Computed values

[GGA-PBEsol] vanadium monohydride (VH) (Fm-3m, no. 225), on the lattice of NiH: average DOS within approximately ±0.2 eV of the Fermi level = 0.672 states/eV per atom, mean carrier speed at the Fermi energy = 3.737 10⁵ m/s
[GGA-PBE] NaCl-type lanthanum monoantimonide (remark: doubtful): average DOS within approximately ±0.2 eV of the Fermi level = 0.137 states/eV per atom